Computed values

With r2SCAN meta-GGA, we obtain for interstitial Cl in Al5Mo (space group No. 167) a point-defect relaxation volume from a 192-site supercell calculation of 25.8 Å^3 and a separation between the defect atom and its nearest Al neighbour of 2.23 angstrom.

Calculations on a single Mo adatom on Cu(111) with Ag in a quarter of its top layer with r2SCAN+rVV10 (remark: the added element's arrangement is assumed) yield a minimum adatom–Cu distance in the ground-state adsorption geometry of 2.60 angstrom, an adatom z coordinate at its ground-state site, with the clean surface's topmost atom at z = 0 of 1.68 angstrom, a Bader charge at the most stable site of 0.41 e and a Hirshfeld spin moment (absolute value) of the adsorbed atom at its global-minimum adsorption site of 4.16 μB.